First-principles data

We ran r2SCAN+rVV10 on an adatom of F on free-standing monolayer GaS (remark: the same atoms are lower as another defect; not checked against measurements) and found that its binding energy of the free neutral atom to the sheet (positive if bound) is 2.41 eV.